{"compound": "Ta2VC3", "space_group": "#71", "system": "+1.2% equibiaxial strain in (100)", "method": "DFT (PBE)", "N(E) within ~0.2 eV of E_F [states/eV per atom]": 0.434}